The (001) surface of La3PSe2 (space group Immm) (6.4 Å film) was studied in r²SCAN, where its average nearest-neighbour interatomic distance equals 2.961 Å, its z_max − z_min of the slab's atomic positions equals 4.410 Å and its closest atom–atom distance equals 2.870 Å.
Within r²SCAN, the (10-10) surface of MnNi3Ga2 (space group P-3m1) (7.0 Å film) is found to have a net magnetization of 0.78 μB/atom.
Within optB88-vdW, the (10-10) Ca6GePd2 surface (space group P-62m) (6.7 Å film) is found to have an E_vac − E_F of 2.39 eV.
the (100) IrLaZn surface (space group Pnma) (10.6 Å film) was studied in optB88-vdW, where its electronic density of states near the Fermi level (within about 0.2 eV) equals 0.580 states/eV per atom.
A neutral Al monovacancy (V_Al) (next to 4 P) in Al8NP7 (space group P-4m2) (64-atom cell) was studied in HSE06, where its theoretical largest eigenvalue gap in the neighborhood of the Fermi level equals 0.912 eV and its theoretical E_gap (HOMO-LUMO) equals 0.000 eV.
Pt6Al8Si (space group R-3) was studied in AM05, where its formation energy per atom equals -0.86 eV atom⁻¹.
A sheet of ordered WSe0.5Te1.5 (space group Cm) (4 layers) was studied in HSE06 (remark: doubtful), where its ionization energy equals 4.16 eV.
HfTe6TiZr (space group P3m1) was studied in rev-vdW-DF2, where its electronic density of states near the Fermi level (within about 0.4 eV) equals 0.387 states/eV per atom.